## Si-Si oxidation in the Si(OH)₃-SiH₂F silicon cluster model by H₂O₂(aq), explicit solvation by 3 extra waters, 1 molar etchant, oxidation in more than one elementary step
PBE0-D3(BJ)/SMD//B3LYP-D4 results
remark: this method missed its lab check
Gibbs energy barrier at 25 °C (largest rise from the reactants or any minimum reached first): 57.2 kJ/mol
log10 of the Eyring rate per bond in s⁻¹ (25 °C, 1 mol/L of etchant): 2.8

## breaking of the Si-Ge bond in a cluster model of SiGe, Si(GeH₃)(SiH₃)(OH)-GeH₃, on reaction with OH⁻ in the aqueous phase, plus 3 explicit H2O, etchant conc. 1 M, proceeding associatively
ωB97M-V/SMD//B3LYP-D4 results
remark: this method missed its lab check; ωB97M-V's barriers for Ge and SiGe are far above those from measured etch rates
Gibbs energy barrier at 25 °C (largest rise from the reactants or any minimum reached first): 57.9 kJ/mol
log10 of the Eyring rate per bond in s⁻¹ (25 °C, 1 mol/L of etchant): 2.7
log10 of the second-order Eyring rate constant per bond in L mol⁻¹ s⁻¹ (25 °C, dilute limit): 5.3

## Si-C bond oxidation in Si(OH)F₂-CH₃ (cluster model of a low-k organosilicate) by HO₂⁻, aqueous phase, explicit solvation by 3 extra waters, 1 molar etchant, oxidation in more than one elementary step
ωB97M-V/C-PCM//B3LYP-D4 results
remark: this method missed its lab check; probably too high, as this functional overestimates saddles with a long O-O bond
Gibbs energy barrier at 25 °C (largest rise from the reactants or any minimum reached first): 117.8 kJ/mol
log10 of the Eyring rate per bond in s⁻¹ (25 °C, 1 mol/L of etchant): -7.8

## HF attack on a Si(GeH₃)(OH)₂-GeH₃ cluster representing SiGe with Si–Ge bond rupture in aqueous medium, extra explicit waters: 2, etchant: 1 M, mechanism: associative, path: alternative to the lowest found
PBE0-D3(BJ)/SMD//B3LYP-D4 results
remark: this method missed its lab check; ωB97M-V's barriers for Ge and SiGe are far above those from measured etch rates
Gibbs energy barrier at 25 °C (largest rise from the reactants or any minimum reached first): 72.9 kJ/mol

## Ge–H bond scission by NH₂O⁻(aq) in the SiGe model cluster GeH(SiH₃)₂–H, 3 additional explicit water molecules, 1 M etchant, direct pathway without adduct formation
ωB97M-V/SMD//B3LYP-D4 results
remark: this method missed its lab check; ωB97M-V's barriers for Ge and SiGe are far above those from measured etch rates
Gibbs energy barrier at 25 °C (largest rise from the reactants or any minimum reached first): 122.5 kJ/mol
log10 of the Eyring rate per bond in s⁻¹ (25 °C, 1 mol/L of etchant): -8.7
log10 of the second-order Eyring rate constant per bond in L mol⁻¹ s⁻¹ (25 °C, dilute limit): -8.7

## Si–Si bond breaking by F⁻ attack on Si(SiH₃)(OH)₂-SiH₃ in water (cluster model for Si), 1 explicit waters beyond the reactants, c(etchant) = 1 mol/L, associative
DLPNO-CCSD(T)/CBS//B3LYP-D4 plus ωB97M-V/SMD solvation results
remark: this method missed its lab check; with so few waters the barrier may be far off
Gibbs energy barrier at 25 °C (largest rise from the reactants or any minimum reached first): 21.6 kJ/mol
log10 of the Eyring rate per bond in s⁻¹ (25 °C, 1 mol/L of etchant): 9.0

## aqueous Ge-Ge bond oxidation with H₂O₂ as the oxidant in the Ge(SiH₃)₂(OH)-GeH₃ cluster used to model SiGe, 3 addl. explicit H2O, 1 M etchant, alt. path (not lowest found), stepwise oxidation
LC-ωPBE-D3(BJ)/SMD//B3LYP-D4 results
remark: this method missed its lab check; ωB97M-V's barriers for Ge and SiGe are far above those from measured etch rates
Gibbs energy barrier at 25 °C (largest rise from the reactants or any minimum reached first): 177.1 kJ/mol

## aqueous cleavage of the Ge-Ge bond of Ge(OGeH3)2(GeH3)-GeH3 (a cluster model of germanium under its native oxide) by HF, plus 3 explicit H2O, etchant conc. 1 M, proceeding associatively
ωB97M-V/SMD//B3LYP-D4 results
remark: this method missed its lab check; rough, as its top isn't a saddle; ωB97M-V's barriers for Ge and SiGe are far above those from measured etch rates
Gibbs energy barrier at 25 °C (largest rise from the reactants or any minimum reached first): 123.8 kJ/mol
log10 of the Eyring rate per bond in s⁻¹ (25 °C, 1 mol/L of etchant): -8.9
log10 of the second-order Eyring rate constant per bond in L mol⁻¹ s⁻¹ (25 °C, dilute limit): -8.9

## the aqueous cleavage of the Ta-O bond of TaO(OH)2-OTaO(OH)2 (a cluster model of Ta2O5) by HF, 4 further explicit waters, etchant at 1 mol/L, a path on which the metal first binds the new group
ωB97M-V/SMD//B3LYP-D4 results
remark: this method missed its lab check; the vibrations don't confirm a saddle; the metal has fewer neighbors than in many solids, so may react far more easily than its film; the metal may hold too few waters; ωB97M-V's barriers on metals are below measured ones; forms with a further bridge, which can be much lower, were left out
Gibbs energy barrier at 25 °C (largest rise from the reactants or any minimum reached first): 66.3 kJ/mol
log10 of the Eyring rate per bond in s⁻¹ (25 °C, 1 mol/L of etchant): 1.2

## the aqueous cleavage of the Si-O bond of Si(OSiH3)(OH)2-OSiH3 (a cluster model of SiO2) by H3PO4, 4 further explicit waters, etchant at 1 mol/L, associative path
r2SCAN-D4/SMD//B3LYP-D4 results
remark: this method missed its lab check
Gibbs energy barrier at 25 °C (largest rise from the reactants or any minimum reached first): 66.9 kJ/mol
log10 of the Eyring rate per bond in s⁻¹ (25 °C, 1 mol/L of etchant): 1.1

## aqueous cleavage of the Si-H bond of Si(OSiH3)(SiH3)2-H (a cluster model of silicon's native oxide) by acid hydrolysis with H3O⁺, 3 additional explicit water molecules, 1 M etchant, direct pathway without adduct formation
LC-ωPBE-D3(BJ)/SMD//B3LYP-D4 results
remark: this method missed its lab check; a structure keeps a stray imaginary mode; probably too high, as the hydronium must stay beside the bond
Gibbs energy barrier at 25 °C (largest rise from the reactants or any minimum reached first): 128.7 kJ/mol
log10 of the Eyring rate per bond in s⁻¹ (25 °C, 1 mol/L of etchant): -9.8

## breaking of the Si-O bond in a cluster model of SiO₂, Si(OSiH₃)F₂-OSiH₃, on reaction with HF₂⁻ in the aqueous phase, plus 6 explicit H2O, etchant conc. 1 M, proceeding associatively
ωB97M-V/SMD//B3LYP-D4 results
remark: this method missed its lab check
Gibbs energy barrier at 25 °C (largest rise from the reactants or any minimum reached first): 30.8 kJ/mol
log10 of the Eyring rate per bond in s⁻¹ (25 °C, 1 mol/L of etchant): 7.4
log10 of the second-order Eyring rate constant per bond in L mol⁻¹ s⁻¹ (25 °C, dilute limit): 7.4

## hydrolysis of the Si–Ge bond in the SiGe cluster model SiH₂(GeH₃)-GeH₃ by H2O in aqueous solution, pure water, 2 explicit water molecules added, direct reaction, no adduct formed
ωB97M-V/SMD//B3LYP-D4 results
remark: this method missed its lab check; rough, as its top isn't a saddle; ωB97M-V's barriers for Ge and SiGe are far above those from measured etch rates
Gibbs energy barrier at 25 °C (largest rise from the reactants or any minimum reached first): 126.7 kJ/mol
log10 of the Eyring rate per bond in s⁻¹ (25 °C, in pure water): -9.4

## wet-chemical oxidation of the Ge-H bond in a GeH₂(SiH₃)-H cluster representing SiGe by aqueous ClO⁻, one-step oxidation pathway at c_etchant = 1 M, model with 3 additional explicit H₂O
DLPNO-CCSD(T)/CBS//B3LYP-D4 plus ωB97M-V/SMD solvation results
remark: this method missed its lab check; B3LYP-D4 and ωB97M-V disagree, so the saddle may be misplaced; only the oxidant's O transfer was searched, and its Cl transfer may be much faster; ωB97M-V's barriers for Ge and SiGe are far above those from measured etch rates
Gibbs energy barrier at 25 °C (largest rise from the reactants or any minimum reached first): 120.5 kJ/mol
log10 of the Eyring rate per bond in s⁻¹ (25 °C, 1 mol/L of etchant): -8.3

## H₃PO₄-assisted hydrolysis of the Si-O bond in the Si(CH₂CH₂CF₃)(CH₃)₂-OSiH₃ cluster model of a silylated oxide or low-k film, in aqueous solution, 3 additional explicit water molecules, 1 M etchant, direct pathway without adduct formation
ωB97M-V/SMD//B3LYP-D4 results
remark: this method missed its lab check
Gibbs energy barrier at 25 °C (largest rise from the reactants or any minimum reached first): 102.1 kJ/mol
log10 of the Eyring rate per bond in s⁻¹ (25 °C, 1 mol/L of etchant): -5.1
log10 of the second-order Eyring rate constant per bond in L mol⁻¹ s⁻¹ (25 °C, dilute limit): -5.1

## the aqueous cleavage of the Si-N bond of SiF3-NHSi(NH2)3 (a cluster model of silicon nitride) by water, 3 further explicit waters, in pure water, associative path
ωB97M-V/SMD//B3LYP-D4 results
remark: this method missed its lab check; ωB97M-V's Si-N barriers are far below those from measured etch rates
Gibbs energy barrier at 25 °C (largest rise from the reactants or any minimum reached first): 56.4 kJ/mol
log10 of the Eyring rate per bond in s⁻¹ (25 °C, in pure water): 2.9

## the aqueous cleavage of the Si-N bond of Si(OH)2F-NHSiH3 (a cluster model of silicon nitride) by HF with HCl, 3 further explicit waters, etchant at 1 mol/L, its parts already together, associative path
r2SCAN-D4/SMD//B3LYP-D4 results
remark: this method missed its lab check; ωB97M-V's Si-N barriers are far below those from measured etch rates
Gibbs energy barrier at 25 °C (largest rise from the reactants or any minimum reached first): 29.4 kJ/mol
log10 of the Eyring rate per bond in s⁻¹ (25 °C, 1 mol/L of preassociated etchant): 7.6

## Si–N bond cleavage in SiF₃-N(CH₃)₂ (a cluster model of SiCN) by F⁻ in aqueous solution, plus 3 explicit H2O, etchant conc. 1 M, proceeding associatively
PBE0-D3(BJ)/SMD//B3LYP-D4 results
remark: this method missed its lab check; rough, as its top isn't a saddle; ωB97M-V's Si-N barriers are far below those from measured etch rates
Gibbs energy barrier at 25 °C (largest rise from the reactants or any minimum reached first): 42.1 kJ/mol
log10 of the Eyring rate per bond in s⁻¹ (25 °C, 1 mol/L of etchant): 5.4

## aqueous cleavage of the Si-O bond of Si(OH)3-OPO(OH)2 (a cluster model of phosphosilicate glass) by HF with HCl, associative mechanism, not the lowest pathway located, 3 additional explicit waters, preformed etchant complex at 1 mol/L
ωB97M-V/SMD//B3LYP-D4 results
remark: this method missed its lab check
Gibbs energy barrier at 25 °C (largest rise from the reactants or any minimum reached first): 45.9 kJ/mol

## Ge-Ge bond of the germanium cluster model Ge(OH)₃-GeH₃ undergoing oxidation by H₂O₂ plus HF in aqueous solution, stepwise oxidation by 1 molar preassociated etchant with 3 added explicit waters
LC-ωPBE-D3(BJ)/SMD//B3LYP-D4 results
remark: this method missed its lab check; B3LYP-D4 and ωB97M-V disagree, so the saddle may be misplaced; ωB97M-V's barriers for Ge and SiGe are far above those from measured etch rates
Gibbs energy barrier at 25 °C (largest rise from the reactants or any minimum reached first): 166.8 kJ/mol
log10 of the Eyring rate per bond in s⁻¹ (25 °C, 1 mol/L of preassociated etchant): -16.4

## the aqueous cleavage of the Si-O bond of SiF3-OSiH3 (a cluster model of SiO2) by HF, 4 further explicit waters, etchant at 1 mol/L, associative path
DLPNO-CCSD(T)/CBS//B3LYP-D4 plus ωB97M-V/SMD solvation results
remark: this method missed its lab check
Gibbs energy barrier at 25 °C (largest rise from the reactants or any minimum reached first): 30.0 kJ/mol
log10 of the Eyring rate per bond in s⁻¹ (25 °C, 1 mol/L of etchant): 7.5

## Si-Si oxidation in the Si(SiH₃)F₂-SiH₃ silicon cluster model by H₂O₂(aq), concerted (one-step) oxidation with 1 M etchant and no further explicit water molecules
LC-ωPBE-D3(BJ)/SMD//B3LYP-D4 results
remark: this method missed its lab check; a closed shell was kept, though an open one is lower
Gibbs energy barrier at 25 °C (largest rise from the reactants or any minimum reached first): 165.8 kJ/mol
log10 of the Eyring rate per bond in s⁻¹ (25 °C, 1 mol/L of etchant): -16.3

## breaking of the Zr-O bond in a cluster model of ZrO₂, Zr(OH)₃-OZr(OH)₃, on reaction with OH⁻ in the aqueous phase, no extra explicit H2O, [etchant] = 1 M, hydrolytic pathway
ωB97M-V/C-PCM//B3LYP-D4 results
remark: this method missed its lab check; the metal has fewer neighbors than in many solids, so may react far more easily than its film; the metal may hold too few waters; with so few waters the barrier may be far off; ωB97M-V's barriers on metals are below measured ones; forms with a further bridge, which can be much lower, were left out
Gibbs energy barrier at 25 °C (largest rise from the reactants or any minimum reached first): 107.3 kJ/mol
log10 of the Eyring rate per bond in s⁻¹ (25 °C, 1 mol/L of etchant): -6.0

## the aqueous cleavage of the Ge-O bond of GeF3-OSi(OH)3 (a cluster model of a silicate of Ge) by HCl, 3 further explicit waters, etchant at 1 mol/L, its parts already together, an alternative to the lowest path found, associative path
PBE0-D3(BJ)/SMD//B3LYP-D4 results
remark: this method missed its lab check; rough, as a constrained structure stands in for a saddle
Gibbs energy barrier at 25 °C (largest rise from the reactants or any minimum reached first): 26.7 kJ/mol

## H₃O⁺-mediated Si–N bond hydrolysis in SiF₃–N(CH₃)₂ (SiCN cluster model) in aqueous solution, plus 3 explicit H2O, etchant conc. 1 M, proceeding associatively
r2SCAN-D4/SMD//B3LYP-D4 results
remark: this method missed its lab check; ωB97M-V's Si-N barriers are far below those from measured etch rates
Gibbs energy barrier at 25 °C (largest rise from the reactants or any minimum reached first, even off the path): 56.8 kJ/mol
log10 of the Eyring rate per bond in s⁻¹ (25 °C, 1 mol/L of etchant): 2.8

## splitting of the germanium model compound Ge(GeH₃)(OH)₂-GeH₃ at the Ge-Ge bond by the OH⁻ anion in water, plus 2 explicit H2O, etchant conc. 1 M, proceeding associatively
r2SCAN-D4/SMD//B3LYP-D4 results
remark: this method missed its lab check; ωB97M-V's barriers for Ge and SiGe are far above those from measured etch rates
Gibbs energy barrier at 25 °C (largest rise from the reactants or any minimum reached first): 51.8 kJ/mol
log10 of the Eyring rate per bond in s⁻¹ (25 °C, 1 mol/L of etchant): 3.7

## the aqueous cleavage of the Hf-O bond of HfF3-OSi(OH)3 (a cluster model of a silicate of Hf) by HF, 3 further explicit waters, etchant at 1 mol/L, a path on which the metal first binds the new group
r2SCAN-D4/SMD//B3LYP-D4 results
remark: this method missed its lab check; the metal has fewer neighbors than in many solids, so may react far more easily than its film; the metal may hold too few waters; ωB97M-V's barriers on metals are below measured ones; forms with a further bridge, which can be much lower, were left out
Gibbs energy barrier at 25 °C (largest rise from the reactants or any minimum reached first): 35.8 kJ/mol
log10 of the Eyring rate per bond in s⁻¹ (25 °C, 1 mol/L of etchant): 6.5

## aqueous reaction Si(CH₃)(OH)₂-OSiH₃ + H2O (Si–O cleavage, low-k organosilicate cluster model), alternative direct route with no adduct rather than the lowest route found, in neat water with 6 additional explicit waters
ωB97M-V/C-PCM//B3LYP-D4 results
remark: this method missed its lab check
Gibbs energy barrier at 25 °C (largest rise from the reactants or any minimum reached first): 113.4 kJ/mol

## H₃PO₄ attack on an AlCl₂(H₂O)-OAl(OH)₂(H₂O) cluster representing Al₂O₃ with Al–O bond rupture in aqueous medium, with 3 extra explicit water molecules and 1 M etchant, route where the new group first attaches to the metal
LC-ωPBE-D3(BJ)/SMD//B3LYP-D4 results
remark: this method missed its lab check; the metal has fewer neighbors than in many solids, so may react far more easily than its film; the metal may hold too few waters; ωB97M-V's barriers on metals are below measured ones; forms with a further bridge, which can be much lower, were left out
Gibbs energy barrier at 25 °C (largest rise from the reactants or any minimum reached first): 32.7 kJ/mol
log10 of the Eyring rate per bond in s⁻¹ (25 °C, 1 mol/L of etchant): 7.1

## Nb–O bond cleavage in NbO(OH)₂-ONbO(OH)₂ (a cluster model of Nb₂O₅) by H₂O₂ in aqueous solution with the reagent's O–O bond left intact, +3 explicit H₂O, c(etchant) = 1 mol/L, metal first coordinates the entering group, alternative to the most favorable path found
ωB97M-V/SMD//B3LYP-D4 results
remark: this method missed its lab check; the metal has fewer neighbors than in many solids, so may react far more easily than its film; the metal may hold too few waters; ωB97M-V's barriers on metals are below measured ones; forms with a further bridge, which can be much lower, were left out
Gibbs energy barrier at 25 °C (largest rise from the reactants or any minimum reached first): 51.0 kJ/mol

## Si-Si oxidation in the Si(OH)₃-SiH(SiH₃)₂ silicon cluster model by H₂O₂(aq), 3 addl. explicit H2O, 1 M etchant, alt. path (not lowest found), stepwise oxidation
ωB97M-V/SMD//B3LYP-D4 results
remark: this method missed its lab check
Gibbs energy barrier at 25 °C (largest rise from the reactants or any minimum reached first): 108.5 kJ/mol

## Zr–O bond-breaking reaction between HF₂⁻ and ZrF₃-OSi(OH)₃ (zirconium silicate in the cluster approximation) under aqueous conditions, +3 explicit H₂O, c(etchant) = 1 mol/L, metal first coordinates the entering group, alternative to the most favorable path found
r2SCAN-D4/SMD//B3LYP-D4 results
remark: this method missed its lab check; the metal has fewer neighbors than in many solids, so may react far more easily than its film; the metal may hold too few waters; ωB97M-V's barriers on metals are below measured ones; forms with a further bridge, which can be much lower, were left out
Gibbs energy barrier at 25 °C (largest rise from the reactants or any minimum reached first): 33.2 kJ/mol